A (001)-oriented surface of iron monoaluminide [Imma, orthorhombic] (16.3 Å film) was studied in DFT-HSE06 (remark: doubtful: the cells may be in different spin or electronic states, so their differences needn't come from the stated change), where its DOS within ~0.2 eV of E<sub>F</sub> equals 0.239 states/eV per atom, its spin polarization near E<sub>F</sub> equals -23.32 % and its largest on-site spin moment equals 2.978 μ_B.